First-principles data

When B replacing a host Si atom at the Σ5 (310)[001] symmetric tilt GB of diamond-cubic Si (defect charge 0, 1 atom per 0.94 nm² of GB plane) is calculated with HSE (remark: not checked against measurements; a carrier is delocalized, so it depends on the cell's size), the E_seg,min (from a bulk Si substitutional site, negative if bound) is -0.12 eV.